[LDA] intermetallic Ru₂CoNi (No. 123), with the lattice vectors of Fe₂CoNi: density of states within about 0.2 eV of the Fermi level = 1.514 states/eV per atom, spin polarisation near the Fermi level = -31.14 %, largest spin moment on one atom = 0.626 μB
[PBE+D3(BJ)] SnSSe (No. 186): density of states within about 0.2 eV of the Fermi level = 0.383 states/eV per atom
[LDA] Ni2Cu2N (P4/mmm) (remark: doubtful): density of states within about 0.2 eV of the Fermi level = 0.730 states/eV per atom, spin polarisation near the Fermi level = -11.34 %
[PET-OMAD-S (machine-learned potential)] indium gallium phosphide InGaP₂ (No. 8), at 1 GPa: volume = 22.3 Å³/atom
[B3PW91] GeSc₂S₄ (No. 119): computed smallest direct gap = 2.276 eV
[HSE06@PBE] SnGa4Se7 (Pc), +1% uniaxial strain along [001]: computed band gap = 2.46 eV; vs lab value: unstrained SnGa4Se7 (monoclinic, Pc): band gap = 2.55 eV (single crystal)
[PBE] chromium titanium silicide Cr₄Ti₂Si₅ (No. 72): net moment = 0.00 μB/atom
[PBEsol] NbOTe, freestanding sheet: density of states within about 0.2 eV of the Fermi level = 1.050 states/eV per atom